Computed values

amorphous SiO2 with 4.1 OH/nm², band of the umbrella of CH3 bonded to N (2 modes per cell) at the reacting site before the step (O)2Hf(NEtMe)2* + H2O → (O)2Hf(NEtMe)(OH)* + HNEtMe (earlier: Hf(NEtMe)4 binds at O-H and loses NEtMe as HNEtMe, then the grafted group loses NEtMe as HNEtMe to another O-H), 1.5 nm² per periodic cell | DFT-PBEsol (remark: not checked against measurements; one small patch, and a learned potential made the glass; rough, from few k-points) | total in-plane IR intensity per cell (both components added): 8.3 km/mol